First-principles data

Compound; Space group; System; Functional; Remark; Electron affinity χ [eV]
MgHgZnTe3; Cm; (010) surface, 8.9 Å film; PBEsol+D3; -; 3.81
NaLiZnSe2; C2/m; (010) surface, 8.1 Å film; DFT-PBEsol; -; 2.99
Ge₂Si₃; C2/c, #15; (110) slab, 14.0 Å layer with hydrogen surface passivation; DFT-r2SCAN; -; 3.54
Cs2Ga2As2O; C2/m; (110) surface, 11.4 Å film; DFT-r2SCAN; -; 1.46
YCuP; I41md; (110) surface, 5.5 Å film; DFT-PBEsol; -; 3.41
AlNaP₂Se₆; -; As_P defect in a sheet, 7.14% As substitution; DFT-PBEsol; -; 4.14
Al₃GaInP₅; Imm2, #44; (100) slab, t_film = 7.8 Å; SCAN+rVV10; -; 4.21
CdCu₂GeSSe₃; Cm, #8; (010) slab, t_film = 8.0 Å; DFT-PBEsol; -; 4.28
CoH₆LiNa₂; Fm3̄m, #225; (110) slab, t_film = 9.9 Å; DFT-HSE06; -; 2.06
Ga₄HgP₄Se; R3m, #160; (112̄0) slab, t_film = 5.8 Å; HISS+SOC; -; 4.64
AgO₄VZn; -; (100)-cut slab, ca. 8 Å thick; DFT-HSE06; -; 4.29
TaWReS6; Cm; sheet, 2 layers; DFT (LDA); doubtful; 4.69
Pd2GeO6; -; neutral O vacancy (next to 1 Ge and 2 Pd) in a sheet, 27-atom cell; DFT-HSE06; doubtful; 6.44
stannite CuInS₄Zn₂; I4̄2m, #121; (100) slab, t_film = 8.1 Å; DFT-r2SCAN; -; 3.61
Mg2SeI2; R-3m; sheet, 1 layer; rMS-RPBEl; -; 3.00
Hg₃Se₄Sn; I4̄2m, #121; (100) slab, t_film = 15.7 Å; DFT-HSE06; -; 4.21
KBr2; C2/m; (010) surface, 9.8 Å film; DFT-r2SCAN; -; 3.94
ScAgF4; P21/c; (010) surface, 7.8 Å film; HISS; -; 3.21
H₆OsSr₂; Fm3̄m, #225; (110) slab, t_film = 10.7 Å; r2SCAN+SOC; -; 1.73
Al2CO; I-42d; (110) surface, 9.4 Å film; rVV10; -; 4.02
Cu₂S₂SeSn; Cmc2₁, #36; (110) slab, t_film = 17.3 Å; HLE17; -; 6.05
RbSb; P2₁2₁2₁, #19; (001) slab, t_film = 6.4 Å; TM; -; 1.28
Ga₃In₂P₅; I4̄m2, #119; (100) slab, t_film = 5.9 Å; DFT-HSE06; -; 4.64
AgInSeTe; Cc, #9; (010) slab, t_film = 8.8 Å; WC; -; 4.17